Crystal  Space group  System  Theory  Remark  Result
PdZrSb$_2$  P4/nmm  -  PET-OMAD-S (machine-learned potential)  -  lowest optical phonon at the zone centre (negative if imaginary) 55.97 cm⁻¹
Fe$_2$NiTe$_2$  Ibam  isolated sheet, 2-layer slab  r2SCAN+D3(BJ)  -  mean distance to the nearest neighbour 2.480 Å; height between the outermost atoms 10.86 Å; mean spacing of the layers 7.050 Å
Zr6FeAs2  P31m  -  r2SCAN meta-GGA  -  lattice constant a 7.522 Å; lattice constant c 3.555 Å
CaCuIn  P-62m  (10-10) face, 6.4 Å thin film  DFT-LDA  doubtful: it includes the strain energy of another functional's geometry  surface energy 1.02 J/m²
Ga$_2$Al$_6$As$_5$Sb$_3$  Cm  neutral Sb vacancy (site 2 of 3), 48-atom host supercell, chemical potentials taken from the elemental phases  MACE-MPA-0 (machine-learned potential)  -  formation energy 2.04 eV
BiSb$_3$S$_2$Te$_4$  Pm  -  r2SCAN+D3(BJ)  -  volume 30.6 Å³ per atom
TiV6Mo5  Cmmm  -  vdW-DF3-opt2  doubtful: it includes the strain energy of another functional's geometry  formation energy -0.10 eV per atom
Hf$_4$MoWPb$_2$  P4/mmm  -  PBEsol+DMFT  -  largest lasting moment of a d shell in the paramagnet 0.047 μB; largest instantaneous moment of a d shell 1.653 μB; mass enhancement of the quasiparticles 1.016